Formula, Theory, Remark, Result
gas-phase reaction Hf(iBu)(OMe)3 → HfH(OMe)3 + Me2C=CH2, CCSD(T)//PBE0-D3(BJ), not checked against measurements, ΔH_298K for the reaction 101.1 kJ/mol
the gas-phase reaction Ni(CH2CHCH2)2 → Ni + CH2CHCH2CH2CHCH2, RPBE//PBE0-D3(BJ), not checked against measurements; a ground state's spin is unsure, ΔH_298K of reaction 306.5 kJ/mol
gas-phase reaction MoOCl3 → MoCl3 + O, r2SCAN-D4//PBE0-D3(BJ), not checked against measurements, ΔH_298K of reaction 613.4 kJ/mol
gas-phase reaction Ti(CH3)2Cp2 → Ti(CH3)2Cp + Cp, r2SCAN+rVV10//PBE0-D3(BJ), not checked against measurements, ΔH_298K of reaction 327.5 kJ/mol
gas-phase reaction SbBr3 + NH3 → SbBr2(NH2) + HBr, r2SCAN-D4//PBE0-D3(BJ), not checked against measurements, ΔH_298K for the reaction 80.5 kJ/mol
gas-phase proton-transfer reaction TiF4 + N2H4 → Ti(NH2NH)F3 + HF, CCSD(T)//ωB97X-D3(BJ), the same calculation in ωB97M-V missed its lab check on transition metals' reaction enthalpies, 298 K reaction enthalpy 34.7 kJ/mol
the gas-phase reaction CH3CH(CH3)NCH2 → CH3CHNCH2 + CH3, optB88-vdW//PBE0-D3(BJ), not checked against measurements, ΔH_298K of reaction 291.4 kJ/mol
the gas-phase abstraction NbF5 + SiCl3 → NbF4 + SiCl3F, r2SCAN-D4//ωB97X-D3(BJ), the same calculation in ωB97M-V missed its lab check on transition metals' reaction enthalpies, 298 K reaction enthalpy -88.1 kJ/mol